Calculated properties

InAl3P4 (P-4m2), Hg substituting for Al (site 1 of 2), 1 in 12; DFT-HSE06; substitution energy: 2.78 eV
zinc blende CdTe (F4̄3m), point defect Nb_Cd, doped with 25% niobium; DFT-PBEsol (remark: doubtful: the moment doesn't fit the electron count, so bands are partly filled on this k-mesh); net spin moment of the cell: 2.719 μB; largest spin moment on one atom: 1.565 μB
body-centered cubic W, point defect Cd_W, 1 in every 32 substituted; DFT-HSE06 (remark: doubtful: it includes the strain energy of another functional's geometry); substitution energy: 2.53 eV
NaCl-type InAs, point defect Ge_As, 1 in every 16 substituted; DFT-HSE06; substitution energy: 0.81 eV
vysotskite (PdS), point defect Sc_Pd (site 3 of 3), 1 in every 16 substituted; SCAN+rVV10; theoretical widest gap near the Fermi level: 0.272 eV; theoretical gap between filled and empty levels: 0.000 eV; vs lab value: PdS (P42/m): band gap 1.6 eV (approximate, n-type)
Ba₃PdO₄ (I4/mmm); DFT-r2SCAN; onset of strong absorption (10 per μm): 3.536 eV; reflectance at 589 nm: 17.55 %; refractive index at 589 nm: 2.442; extinction coefficient at 589 nm: 0.000; refractive index at 193 nm: 1.983; extinction coefficient at 193 nm: 0.816
Zr₃NbS₈ (R3̄m), freestanding sheet, layer number N = 1; DFT-HSE06; work function: 5.39 eV
WAlN₂ (P3m1), (112̄0) surface, 7.5 Å thick film; MS-PBEl; density of states within about 0.2 eV of the Fermi level: 0.191 states/eV per atom
Sc₄CS₃ (I4/mmm), (1 0 0) surface, 12.6 Å thick film; DFT-r2SCAN; density of states within about 0.2 eV of the Fermi level: 0.427 states/eV per atom
NaBGeO4 (I-4); DFT-HSE06; volume: 11.5 Å³/atom
NbPt₁₂Al₃ (P4/mmm), point defect Pt_Al (q = 0) (site 2 of 2), periodic cell with 32 atoms; r2SCAN+SOC; density of states within about 0.4 eV of the Fermi level: 0.581 states/eV per atom
TiMo₃ (Cmmm), point defect V_Ti (q = 0), Mo-rich limit, 36-atom supercell; DFT-PBEsol; defect formation energy: 2.85 eV
ordered Ni₄Zn₀.₅Hg₂.₅Ge (Amm2); DFT-PBEsol; energy of formation: 0.03 eV/atom
Sr₂Zn₆Ga₃ (P6̄2m); DFT-r2SCAN; volume: 20.2 Å³/atom
ScCuAlIn (Pmmm); OFR2; density of states within about 0.4 eV of the Fermi level: 0.529 states/eV per atom
Fe6CoPt (I4/mmm); DFT-PBEsol; density of states within about 0.4 eV of the Fermi level: 0.765 states/eV per atom; spin polarisation near the Fermi level: -36.32 %; largest spin moment on one atom: 2.754 μB
SrCa2Ir (Cmcm), neutral Ca-on-Sr antisite, 24-atom cell, from the pure elements; r2SCAN+SOC (remark: doubtful: it includes the strain energy of another functional's geometry); defect formation energy: -0.11 eV
Na₂AgI₂Cl (Immm); DFT-PBEsol; volume: 27.9 Å³/atom
Y₂Ni₄AuAs₃ (P4̄m2), point defect Y_Ni (q = 0) (site 1 of 3), periodic cell with 30 atoms; DFT (LDA); density of states within about 0.4 eV of the Fermi level: 0.510 states/eV per atom
ZrPd2Cu (Pmmn), Ta substituting for Zr, 1 in 8; DFT (LDA) (remark: doubtful: it includes the strain energy of another functional's geometry); substitution energy: 1.07 eV
Mg₆Ag₂Ga (P3̄m1), point defect V_Mg (q = 0) (next to 4 Ag and 10 Mg), 36-atom cell, chemical potentials of the pure elements; DFT-PBEsol (remark: doubtful); defect formation energy: 0.18 eV
Pt3Ag3Te8 (R-3m), neutral Pt interstitial, 28-atom cell; DFT-PBEsol; density of states within about 0.4 eV of the Fermi level: 0.492 states/eV per atom
Li₆Ni₂Ag (C2/m); DFT-r2SCAN; volume: 13.8 Å³/atom
Au₄Cu₅ (I4/mmm), point defect Pt_Cu (next to 6 Au and 6 Cu), 1 in every 15 substituted; MS-B86bl (remark: doubtful: it includes the strain energy of another functional's geometry); substitution energy: -0.05 eV
BaY₃Ru, thin (001)-oriented layer, with a thickness of about 13 Å, orientation given in the ordered crystal's own axes; DFT-PBEsol; work function: 2.78 eV
MgPt₂Si₂ (C2/m), (0 1 0) surface, 3.4 Å thick film; DFT-r2SCAN; theoretical band gap: 0.00 eV
Cs2KRbSe6 (Cm); DFT-HSE06; mean distance from Se to its nearest neighbour: 2.362 Å
chalcopyrite ZnSnAs2 (I-42d), Ge substituting for As, 1 in 16; optB86b-vdW (remark: doubtful: it includes the strain energy of another functional's geometry); substitution energy: 0.82 eV
SrPdIn4 (P21/m); HISS; density of states within about 0.4 eV of the Fermi level: 0.329 states/eV per atom
Cs₂BaCd₂Se₄ (C2/m); SevenNet-0+D3(BJ) (machine-learned potential); shear modulus (Hill average): 10.71 GPa; Young's modulus (Hill average): 27.57 GPa; Poisson's ratio (Hill average): 0.287; longitudinal speed of sound in a polycrystal: 2.667 km/s; transverse speed of sound in a polycrystal: 1.458 km/s; elastic Debye temperature: 148.6 K
Hf2TaS5Te (P3m1), Ti substituting for Hf (6-fold site), 1 in 8; DFT (LDA) (remark: doubtful); density of states within about 0.4 eV of the Fermi level: 0.382 states/eV per atom
MgSb₂F₈ (C2/m); r2SCAN+D3(BJ) (remark: doubtful); hole mass (harmonic mean over directions): 3.159 m_e